First-principles data

At the GGA-PBEsol level, the RuInO₄ (0 0 1) surface (P2/c, monoclinic) (10.4 Å slab) (remark: not the ground state) shows a density of states within about 0.2 eV of the Fermi energy of 0.327 states/eV per atom, a spin polarisation of the electronic states near the Fermi level of -18.00 % and a largest single-site spin moment (m_max) of 1.272 μ_B.
According to MACE-MPA-0 (machine-learned potential), a neutral missing Ag atom in Mg₂AgO₆I (R3, rhombohedral) (40-atom supercell, referenced to the pure elements) has a formation enthalpy of 0.07 eV.
At the HSE06 level, the RbBiF₆ (112̄0) surface (R3̄, rhombohedral) (7.8 Å slab) (remark: doubtful: it includes the strain energy of another functional's geometry) shows a surface formation energy of 0.06 J/m2.
At the EV93 level, the clinopyroxene MnGeO₃ (0 0 1) surface (7.7 Å slab) (remark: not the ground state) shows a net magnetization of 1.00 μB per atom.
At the MS-PBEl level, neutral antisite Al on the La sublattice in La₂Au₃GaAl₄ (P4̄m2, tetragonal) (30-atom supercell, referenced to the pure elements) (remark: doubtful: it includes the strain energy of another functional's geometry) shows a formation enthalpy of 3.69 eV.
According to HSE06, a (110)-oriented film of Sr₂Au₂Bi (thickness: approx. 14 Å, indexing: ordered cell) has a calculated E_gap of 0.00 eV.
According to HSE06, the PbSe₂ (1 1 0) surface (Pa3̄, cubic) (7.6 Å slab) (remark: doubtful: it includes the strain energy of another functional's geometry) has a surface formation energy of 0.33 J/m2.
At the GGA-PBEsol level, HfZrPtAu (P4mm, tetragonal) shows a cell volume per atom of 18.6 Å^3/atom.
According to r2SCAN+D3(BJ), P substituting for S (site 1 of 2) in TaS2H (R3m) (1 in 14) has a ΔE_sub of 2.61 eV.
At the HSE06 level, the Tl₂Pd₃Se₄ (0 0 1) surface (Fmmm, orthorhombic) (12.0 Å slab) shows a calculated E_gap of 1.25 eV.
According to rMS-RPBEl, Ir₃Ge (I4/mcm, tetragonal) has a density of states within about 0.4 eV of the Fermi energy of 0.613 states/eV per atom.
At the optB88-vdW level, the (110) surface of TaRhCuGa (F-43m) (4.3 Å film) shows a work function φ of 4.69 eV.